{"formula": "SrGeF6", "sg": "R-3", "xc": "DFT-r2SCAN", "unit-cell parameter a [angstrom]": 5.307, "c [angstrom]": 14.74}
{"formula": "Sr2CuP2O8(001) slab", "sg": "#12", "case": "6.3-Å-thick slab", "xc": "HISS", "remark": "not the ground state", "net spin moment [Bohr magnetons per atom]": 0.1}
{"formula": "PdNiF6(10-10) slab", "sg": "#148", "case": "7.1-Å-thick slab", "xc": "DFT-PBEsol", "E_surf [J m⁻²]": 1.0}
{"formula": "TiTa2Nb3C3", "sg": "#146", "case": "point defect N_i (q = 0), cell size N_atoms = 36", "xc": "DFT-HSE06", "electronic density of states near the Fermi level (within about 0.4 eV) [states/eV per atom]": 0.299}
{"formula": "CsBeCl3(110) slab", "sg": "#12", "case": "7.0-Å-thick slab", "xc": "DFT-PBEsol", "ionization energy [eV]": 6.5}
{"formula": "Ge9C", "sg": "#8", "case": "point defect Ge_i (q = 0), 30-atom supercell, Ge-rich conditions", "xc": "DFT-PBEsol", "formation energy E_f [eV]": 1.5}
{"formula": "BaHfAs2O8", "sg": "C2/m", "case": "N substituting for O (site 2 of 3), 1 in 24", "xc": "DFT-r2SCAN", "net spin magnetisation per cell [μB]": 1}
{"formula": "MgGa2Se2Te2", "sg": "#1", "case": "point defect Cu_Mg, site fraction 1/5", "xc": "DFT-r2SCAN", "unit-cell parameter a [angstrom]": 5.925, "unit cell dimension b [angstrom]": 5.969, "c [angstrom]": 6.927, "average distance from the dopant site to its 4 nearest neighbors [angstrom]": 2.511, "relative change in mean atomic volume [%]": -1.895}
{"formula": "BaHfSe3(001) slab", "sg": "#63", "case": "7.8-Å-thick slab", "xc": "r²SCAN+SOC", "remark": "doubtful: it includes the strain energy of another functional's geometry", "E_surf [J m⁻²]": 0.5}
{"formula": "GeSb2Te4", "sg": "#166", "case": "point defect I_Te (next to 3 Ge and 3 Te), +1.5% biaxial strain in the (0001) plane (indexed on the ordered cell), 25% I doping", "xc": "DFT-PBEsol", "remark": "doubtful", "electronic density of states near the Fermi level (within about 0.4 eV) [states/eV per atom]": 0.579}
{"formula": "Sr2MgIr3Sb4", "sg": "#21", "case": "point defect Ru_Ir (4-fold site), site fraction 1/9", "xc": "r²SCAN+rVV10", "electronic density of states near the Fermi level (within about 0.4 eV) [states/eV per atom]": 0.506}
{"formula": "ordered PbS0.6Te0.4(010) slab", "sg": "#166", "case": "6.5-Å-thick slab", "xc": "DFT-HSE06", "conduction band minimum below the vacuum level [eV]": 4.2}
{"formula": "Sc4Te4Se", "sg": "#2", "xc": "DFT-PBEsol", "electronic density of states near the Fermi level (within about 0.4 eV) [states/eV per atom]": 0.438}
{"formula": "CaIrO3", "sg": "Cmcm", "case": "(110) surface, 9.0 Å film", "xc": "DFT-PBEsol", "E_surf [J m⁻²]": 1.6}
{"formula": "BaMgAl2Si(010) slab", "sg": "#44", "case": "9.2-Å-thick slab", "xc": "DFT-HSE06", "remark": "doubtful: it includes the strain energy of another functional's geometry", "E_surf [J m⁻²]": 0.9}
{"formula": "Ca4AuAg2In", "sg": "#166", "xc": "mTASK", "electronic density of states near the Fermi level (within about 0.4 eV) [states/eV per atom]": 0.398}